Calculated properties

With r2SCAN+U, we obtain for VTlCl2F (P4/mmm, no. 123) an electron mass (in the ab plane) of 0.38 m_e and an electron mass (along c) of 0.23 m_e.

Calculations on the 119Sn Mössbauer effect in Sn4Zr3Y2 (P21/c, no. 14) with r2SCAN meta-GGA yield a mean isomer shift against CaSnO3 or SnO2 of 1.77 mm/s.

With r2SCAN+rVV10, we obtain for Nb3BaTe3 (P21/m, no. 11) a net moment of 0.00 μB per atom.

Calculations on Zn8Au (I4/mmm, no. 139) with r2SCAN meta-GGA yield a width of hyperbolic range of 0.00 eV and a mean interband ε2 from 800 to 2500 nm of 73.

Calculations on InNiEr (P-62m, no. 189) with r2SCAN meta-GGA yield an electrons per atom (filled shells, In 5p) of 2.4 and a band centre from the Fermi level (filled shells, In 5p) of -2.58 eV.

Calculations on CrNiO3 (P-1, no. 2) with r2SCAN+U shifted to the HSE06 gap yield a refractive index at 589 nm (at 65° from b) of 2.61, a refractive index at 589 nm (at 27° from b) of 3.43 and a refractive index at 589 nm (at 21° from c) of 4.60.

Calculations on NpMnCsCl6 (Imma, no. 74) with r2SCAN+U yield a band centre from the valence band top (filled shells, Np 5f) of -0.39 eV, an electrons per atom (filled shells, Cl 3p) of 5.5 and a band centre from the valence band top (filled shells, Cl 3p) of -3.16 eV.

Calculations on Ga4MoTi3 (Pmn21, no. 31) with r2SCAN meta-GGA yield an absorption of a small sphere in water (400 to 700 nm) of 12 μm²/μm³ and an absorption of a small sphere in water (700 to 1350 nm) of 4.8 μm²/μm³.

Calculations on IrRhCa2Ge4 (Amm2, no. 38) with r2SCAN meta-GGA yield an electrons per atom (filled shells, Rh 4d) of 8.5, a band centre from the Fermi level (filled shells, Rh 4d) of -2.88 eV, an electrons per atom (filled shells, Ir 5d) of 8.2, a band centre from the Fermi level (filled shells, Ir 5d) of -3.08 eV, an electrons per atom (filled shells, Ge 4s) of 1.5 and a band centre from the Fermi level (filled shells, Ge 4s) of -8.73 eV.

Calculations on Cr2Mg3O8 (C2221, no. 20) with r2SCAN+U yield an effective density of valence states at 300 K of 1.4e+21 per cm³, a distance to the next valence band of its spin of 0.00 eV and a distance to the valence top of the other spin of 1.94 eV.

Calculations on Cu2PtPd3 (Cmmm, no. 65) with r2SCAN meta-GGA yield a plasma frequency of 5.25 eV, a rms Fermi velocity of 3.72 ×10⁵ m/s, a resistivity times mean free path of 8.19 ×10⁻¹⁶ Ω m², a lowest plasma frequency of 4.73 eV, a highest plasma frequency of 5.63 eV and a resistivity times mean free path along best axis of 7.85 ×10⁻¹⁶ Ω m².

With r2SCAN meta-GGA, we obtain for NbBO4 (I-4, no. 82) a mean Bader charge (Nb) of 2.83 e, a mean Bader charge (B) of 2.46 e and a mean Bader charge (O) of -1.32 e.

Calculations on Zr5Zn4In (P4/mmm) with r2SCAN meta-GGA yield an absorption of a small sphere in water (400 to 700 nm) of 13 μm²/μm³ and an absorption of a small sphere in water (700 to 1350 nm) of 4.7 μm²/μm³.

With r2SCAN meta-GGA, we obtain for MgAg3Au4 (I4/mmm) a volume of 17.3 Å³ per atom.

Calculations on In2Au5Pd (Pbam, no. 55) with r2SCAN meta-GGA yield an energy of formation of -0.21 eV per atom.

Calculations on Ga3Nb2Zr3 (P63/mcm, no. 193) with r2SCAN meta-GGA yield a permittivity at 633 nm (ε1) of 2.8 and a permittivity at 633 nm (ε2) of 26.

With r2SCAN meta-GGA, we obtain for AlBiO3 (R3m, no. 160) an electrons per atom (filled shells, Bi 6s) of 1.7, a band centre from the valence band top (filled shells, Bi 6s) of -8.15 eV, an electrons per atom (filled shells, Bi 6p) of 1.3, a band centre from the valence band top (filled shells, Bi 6p) of -3.47 eV, an electrons per atom (filled shells, Al 3p) of 0.7 and a band centre from the valence band top (filled shells, Al 3p) of -4.49 eV.

With r2SCAN meta-GGA, we obtain for Fe2Sc2B2C (C2/m, no. 12) a volume of 11.4 Å³ per atom.

Calculations on Al2AuNi2 (P4/mbm, no. 127) with r2SCAN meta-GGA yield a plasma frequency of 5.11 eV, a rms Fermi velocity of 5.67 ×10⁵ m/s, a resistivity times mean free path of 12.6 ×10⁻¹⁶ Ω m², a lowest plasma frequency of 4.95 eV, a highest plasma frequency of 5.41 eV and a resistivity times mean free path along best axis of 8.69 ×10⁻¹⁶ Ω m².

Calculations on Hf2IrB2 (P4/mbm) with r2SCAN meta-GGA yield an absorption of a small sphere in water (400 to 700 nm) of 14 μm²/μm³ and an absorption of a small sphere in water (700 to 1350 nm) of 3.9 μm²/μm³.

With r2SCAN meta-GGA, we obtain for PdHf3N (Cmcm, no. 63) an interband ε2 (3 eV) of 8.7 and an interband ε2 (5 eV) of 8.7.

Calculations on PdAgNa2O4 (P2/m, no. 10) with r2SCAN meta-GGA yield a distance to the next valence band of its spin of 0.01 eV.

Calculations on LiSi2N3 (Cmc21, no. 36) with r2SCAN shifted to the HSE06 gap yield an onset of direct absorption at 1 per μm of 6.97 eV, a calculated onset above band gap of 0.47 eV, an onset of direct absorption at 10 per μm of 7.15 eV, a direct absorption at 589 nm of 0.00 per μm and an efficiency of an ideal solar cell 0.5 μm thick by direct absorption of 0.0 %.

With r2SCAN meta-GGA, we obtain for Ta2V3Ga (R-3m) a permittivity at 633 nm (ε1) of -0.33 and a permittivity at 633 nm (ε2) of 28.

With r2SCAN meta-GGA, we obtain for BiAg2O3 (Pnna, no. 52) an electrons per atom (filled shells, O 2p) of 5.0 and a band centre from the Fermi level (filled shells, O 2p) of -3.73 eV.

Calculations on YMgHg2 (Fm-3m) with r2SCAN meta-GGA yield a colour CIELAB (L*) of 85, a colour CIELAB (a*) of -2, a colour CIELAB (b*) of 6 and a colour CIELAB (C*) of 7.

With r2SCAN+rVV10, we obtain for NaLi2SbCl8 (P-1) a quadrupole coupling size (Li) of 0.111 MHz, a highest NQR line (Li) of 0.059 MHz, a field gradient Vzz (Sb) of -4.36 ×10²¹ V/m², a field gradient's asymmetry (Sb) of 0.96, a quadrupole coupling size (Sb) of 57.2 MHz and a highest NQR line (Sb) of 15.2 MHz.

With r2SCAN+U, we obtain for SrCo2P2O8 (P-1, no. 2) an elastic constant (C11) of 171 GPa, an elastic constant (C12) of 71.0 GPa, an elastic constant (C13) of 69.6 GPa, an elastic constant (C22) of 100 GPa, an elastic constant (C23) of 64.3 GPa and an elastic constant (C33) of 145 GPa.

With r2SCAN meta-GGA, we obtain for Ir4La3Ge4 (Immm, no. 71) a calculated band gap of 0.00 eV.

Calculations on Mn4LaSe8 (R-3m, no. 166) with r2SCAN+rVV10 yield a field gradient Vzz (La) of -12.2 ×10²¹ V/m², a field gradient's asymmetry (La) of 0.00, a quadrupole coupling size (La) of 60.8 MHz and a highest NQR line (La) of 13.0 MHz.

With r2SCAN meta-GGA, we obtain for Ag2CuAsS4 (I-4) an electron mass (in the ab plane) of 0.16 m_e and an electron mass (along c) of 0.15 m_e.

With r2SCAN+rVV10, we obtain for Ba8As5 (C2/m, no. 12) a density of 4.05 g/cm³.